When non-crystalline antimony-selenium (34 at.% Sb and 66 at.% Se) is calculated with r2SCAN+rVV10, the mean coordination is 2.405 and the mean bond length is 2.593 Å.